| crystal | symmetry | system | functional | result |
|---|---|---|---|---|
| cubic diindium trioxide | - | point defect Au_In, charge +2, on the In site with 6 O at 2.18 Å, atom: In with 6 O at 2.11 to 2.29 Å, 3.4 Å from the defect | r²SCAN | net Bader charge on In in the ground state 1.93 e; Bader charge difference Δq of In (defective minus pristine crystal) 0.00 e |
| indium gallium zinc oxide (InGaZnO₄) | P2/m | Al_Ga-Fᵢ, Ga and Zn ordered in rows, charge -1 | r²SCAN | atoms-in-molecules (AIM) charge of one indium atom 3.2 Å from the defect's center 1.93 e; mean QTAIM charge q(Zn) of 2 atoms 3.2 Å from the centre of the defect 1.34 e; atoms-in-molecules (AIM) charge of one gallium atom 3.9 Å from the defect's center 1.92 e; atoms-in-molecules (AIM) charge of one oxygen atom 4.3 Å from the defect's center -1.31 e |
| indium monophosphide (InP) | - | point defect Si_P, charge -1, atom: In with 1 Si at 2.53 Å and 3 P at 2.58 Å, 2.5 Å from the defect | r²SCAN | net Bader charge on In in the ground state 0.65 e; Bader charge difference Δq of In (defective minus pristine crystal) -0.17 e |